We ran r²SCAN+U+rVV10 on FeCl4 (space group I-42m) and found that its ΔEf is -0.6 eV/atom.